Calculations on a bilayer of GaSe-type In2SeTe (Te-In-In-Se from the bottom) on GaSe-type In2SeTe (Se-In-In-Te from the bottom) in AbbA CbbC stacking (sites lettered from the bottom, anions in capitals) with rev-vdW-DF2 (remark: not checked against measurements; sensitive to the choice of valence shells) yield an energy difference from the AbbA BaaB stacking of 2.90 meV per unit cell and a van der Waals gap (distance between facing atomic planes) of 3.241 Å.